According to RPBE at r2SCAN's lattice, a silicon–carbon defect pair (Si_{Al}–C_{Al}) in sapphire (alumina) (charge +2, C3 symmetry, local vibrational mode: the highest of 2, 2-fold degenerate) (remark: its lab check passed, but had no case like this) has a harmonic vibrational frequency (80-site supercell, single k-point) of 1370 cm⁻¹.
According to LC-ωPBE-D3(BJ)/SMD//B3LYP-D4, the conversion of HF and SiF(NH2)3 to NH3 and SiF2(NH2)2 in an aqueous medium (undissociated molecules at 1 mol/L in pure water, no explicit solvent) (remark: checked against only a few measurements; the continuum hydrates HF too weakly) has a free-energy change ΔG from reactants to products at 25 °C of -81.0 kJ mol⁻¹.
At the r2SCAN+rVV10 level, rutile TiO2 with 1 Ti replaced by Zn and 1 oxygen vacancy in a supercell of 16 formula units (lowest arrangement found, stress-free, space group Cm) (remark: not checked against measurements) shows a relative contribution of O orbitals to the VB edge of 0.98, a normalised weight w_Ti at the conduction band edge of 0.95 and a normalised weight w_O at the conduction band edge of 0.05.
At the ωB97M-V/SMD//B3LYP-D4 level, Si nitride Si-N bond cleavage by OH⁻ (Si(OH)3-NH2 cluster, aqueous phase) (3 further explicit waters, etchant at 1 mol/L, associative path) (remark: this method missed its lab check) shows an electronic energy change on forming the reactant complex from the isolated reactants of -86.4 kJ mol⁻¹, a ΔE_elec of TS1 (Si-O formation) vs. separated reactants of -29.5 kJ mol⁻¹, an electronic energy of INT1 (adduct) relative to the isolated reactants of -71.1 kJ mol⁻¹, a ΔE_elec of the H-transfer transition state TS2 vs. separated reactants of -46.6 kJ mol⁻¹, a relative electronic energy of the second intermediate (adduct, separated reactants set to zero) of -83.8 kJ mol⁻¹ and an electronic energy of the third saddle point (H transfer) relative to the separated-reactant limit of -66.6 kJ mol⁻¹.
At the ωB97M-V//ωB97X-D3(BJ) level, the gas-phase dissociation PbO2⁻ → PbO⁻ + O (remark: not checked against measurements) shows a dissociation energy D_0 of 3.15 eV.
According to HSE06 on r2SCAN geometries, an O atom (bonded to 1 In, 1 Ga and 1 Zn; 3.42 Å from the defect) at interstitial H (charge -1; as a hydroxyl; nearest metals Ga at 2.5 Å, Ga at 2.7 Å, In at 2.7 Å, Ga at 3.3 Å and Zn at 3.3 Å) in amorphous InGaZnO4 of low density (5.24 g/cm³) (remark: such values missed their lab check; a learned potential made the glass; metals trap two of the electrons, and in HSE06 such forms are almost never as stable as charge +1; includes a lasting rearrangement of the glass) has a ¹⁷O quadrupole coupling C_Q (eQV_zz/h) of 7.04 MHz.
According to PBE0-D3(BJ), the gas-phase reaction [MgEt2]2 → 2 MgEt2 (remark: not checked against measurements) has a dissociation enthalpy at 298 K of 118.5 kJ mol⁻¹ and a reaction entropy at a temperature of 298 K and a pressure of 1 bar of 181 J/(mol K).
According to r2SCAN molecular dynamics, a struck C lattice atom in cubic carbon (Fd-3m, cubic) (bonded to 4 C, 184-atom cell at 0 K, kicked along [-0.04 -0.73 1], 35° from pointing at a bonded neighbour, on a line that passes 0.4 Å from the C atom 2.5 Å ahead, one trajectory after a recoil of 27.1 eV) has an excess potential energy over the defect-free crystal at t = 24.36 fs of 21.93 eV, an excess potential energy over the defect-free crystal at t = 36.13 fs of 20.91 eV, an excess potential energy over the defect-free crystal at t = 55.35 fs of 20.48 eV, an excess potential energy over the defect-free crystal at t = 81.18 fs of 16.63 eV, an excess potential energy over the defect-free crystal at t = 122.09 fs of 15.99 eV and an excess potential energy over the defect-free crystal at t = 180.07 fs of 12.40 eV.
According to CCSD(T)//ωB97X-D3(BJ), the gas-phase DEA pathway from RuF2(OH) to the fragment anion OH⁻ and its neutral counterpart RuF2 (remark: not checked against measurements) has a reaction threshold energy from thermochemistry at 0 K of 0.62 eV.
At the HSE06 (partly with r2SCAN force constants) + T-matrix and Boltzmann transport level, a vanadium-for-gallium substitution in cubic gallium arsenide (neutral, 2 unpaired electrons, 1e20 defects/cm³) (remark: the same calculation in r2SCAN missed its lab check; leaves out scattering by the defect's spin or reorientation; from a small supercell, whose images affect the defect strongly) shows a phonon thermal conductivity at 200 K of 52.6 W/(m K), a phonon thermal conductivity at 400 K of 27.3 W/(m K) and a phonon thermal conductivity at 600 K of 18.1 W/(m K).
At the CCSD(T)//ωB97X-D3(BJ) level, the gas-phase dissociative ionization e⁻ + GaCl(OEt) → GaCl + OEt⁺ (rearranged) + 2 e⁻ (remark: not checked against measurements) shows a reaction threshold energy from thermochemistry at 0 K of 7.83 eV.
According to HSE06 on r2SCAN geometries, an In atom (neighbours O at 2.13, 2.14, 2.15 and 2.20 Å; nearest metal Ga at 3.12 Å; 1.36 Å from the defect) at an O vacancy (charge +1; the missing O was bonded to 1 In and 2 Ga; nearest metals In at 1.4 Å, Ga at 1.8 Å, Ga at 3.2 Å, Ga at 3.3 Å and Ga at 3.4 Å) in non-crystalline In–Ga–Zn oxide with [In]:[Ga]:[Zn] = 1:4:1 (remark: not checked against measurements; a learned potential made the glass; this method's Ga and In couplings were 30 to 70% too small in two measured radicals; the isotropic part lacks core polarization; this form is never the stable one in HSE06) has an a_iso(¹¹⁵In) of 2028 MHz, a principal hyperfine parameter A_ii of ¹¹⁵In (smallest in magnitude) of 1958 MHz, a principal hyperfine parameter A_ii of ¹¹⁵In (second largest in magnitude) of 1963 MHz and a ¹¹⁵In hyperfine coupling tensor principal component (largest in magnitude) of 2162 MHz.
At the r2SCAN + a Boltzmann size-effect model level, alpha-titanium silicon carbide ((11-20) top surface, current along [1-100], single crystal with fully diffuse surfaces) (remark: not checked against measurements; its bulk resistivity comes from a calculation that missed its lab check) shows a resistivity of a 5 nm wide square wire at 295 K of 42.0 micro-ohm cm, a resistivity of a 10 nm wide square wire at 295 K of 29.7 micro-ohm cm and a resistivity of a 20 nm wide square wire at 295 K of 23.4 micro-ohm cm.
According to r2SCAN on r2SCAN+rVV10 geometries, a substrate-free HfO2 film 6 cation layers thick, cut parallel to the (101) plane of the tetragonal P42/nmc crystal (indexed on a 3.6 × 3.6 × 5.2 Å cell, bare, doped with 2 In for Hf and 1 O vacancy per 45 Å² cell, dopants in the outermost cation layer) (remark: not checked against measurements; includes the doped film's leaving its phase) has a solution energy (taking up bixbyite In2O3 and giving off monoclinic HfO2) of -0.632 eV per In and a dopant-induced shift in the vacuum-level step ΔE_vac (dopant side minus far side) of 2.05 eV.
At the r2SCAN meta-GGA level, an In atom (bonded to 4 O and 1 H; to 6 O without the defect; 1.74 Å from the defect) at interstitial H (charge -1; as H on metal; nearest metals Zn at 1.7 Å, In at 1.7 Å, Zn at 2.5 Å, In at 3.1 Å and In at 3.3 Å) in non-crystalline In–Ga–Zn oxide with [In]:[Ga]:[Zn] = 5:1:3 (remark: such values missed their lab check, which had only other elements; a learned potential made the glass; usually not the lowest form at this charge; the sign means little, as η is near 1) shows a ¹¹⁵In C_Q of 306 MHz and an electric-field-gradient (EFG) asymmetry η of 0.94.
Measurements on ZnO (hexagonal) find a band gap of 3.2 eV (300 K, direct). At the HSE06 on r2SCAN+rVV10 geometries level, rock-salt zinc oxide (Fm-3m, cubic) shows a calculated energy gap of 2.78 eV.
According to r2SCAN+rVV10, the (110) 180° DW in polar Pca21-phase HfO2 (with the tetragonal pattern reversed and the polar layers in register) has a mean Hf bond length inside a domain of 2.143 angstrom, a mean bond length of Hf at the wall of 2.143 angstrom and a d_mean(Hf) at the domain-wall-motion transition state of 2.143 angstrom.
At the r2SCAN-D4//ωB97X-D3(BJ) level, the gas-phase dissociation WCl5(NCMe) → WCl5 + MeCN (NCMe: acetonitrile) (remark: not checked against measurements) shows a bond dissociation energy at 0 K of 0.86 eV.
According to HISS, a Ge vacancy near the interface of SiO2 on Si0.75Ge0.25(001) strained to Si (7.7 Å into the Si0.75Ge0.25 from interface 1, at a site bonded to 1 Ge + 3 Si) (remark: one site in one model; shallow levels aren't counted) has a q(E_F = E_VBM), Si0.75Ge0.25 of 1 e and a most stable defect charge when the Fermi energy is at the bottom of the Si0.75Ge0.25 conduction band of -2 e.
At the RPBE level, B incorporated interstitially at a (011) twin boundary (TB) in MnP-type NiSi (1.51 solute atoms per nm²) (remark: not checked against measurements) shows an energy of segregation from the same kind of site in bulk NiSi to the most stable site (negative if bound) of -0.45 eV.
At the rev-vdW-DF2 level, HCOOH adsorbed on Ru(0001) in the presence of 1.3 preadsorbed ethylbenzene molecules per nm² (1.59 nm² cell, PhEt: ethylbenzene) shows a q_Bader(ads) of -0.13 e, a change in surface work function after adsorption of -0.23 eV and a wavenumber of the stiffest harmonic adsorbate mode of 2972 cm⁻¹.
According to r2SCAN+rVV10, the reaction Si-O + H2O → Si-OH + H-O of one molecule with one Si-O bond in Zn2SiO4 glass (at one 1.65 Å bond picked as typical, with the attacked Si bonded to 4 O, and the leaving O to 1 Si and 2 Zn at angles of 117° and 134° to the bond, in the product) (remark: a learned potential made the glass; other bonds change too) has a Bader atomic charge Q of the attacked silicon centre of 3.21 e, a net Bader charge on the departing O of -1.28 e, a Bader charge of the molecule-derived O of -1.50 e and a Bader charge of the transferred hydrogen of 0.64 e.
According to r2SCAN meta-GGA, tetragonal P42/nmc ZrO2 with In substituting 6.25% of the cation sites and charge-compensating vacancies on 1.56% of the O sites (clamped to the polar phase's (111) plane at -2% biaxial strain, in its own lowest orientation, one quasi-random Zr30In2O63 cell) (remark: not checked against measurements; the tetragonal cell is distorted, and is tetragonal only on average) has a calculated energy gap (counting any defect levels) of 4.18 eV.
According to HSE06 on r2SCAN geometries, the vacancy-type Frank partial dislocation in cubic indium phosphide (F-43m, cubic) (Burgers vector 1/3⟨111⟩, line along ⟨110⟩, fault plane (111), lowest core structure found, dipole array with cores 18 Å apart) (remark: not checked against measurements; a split core, whose energy depends on the cell) has a total energy per unit length of dislocation line, E_core + E_el + E_SF, In/P core average of 0.789 eV/Å.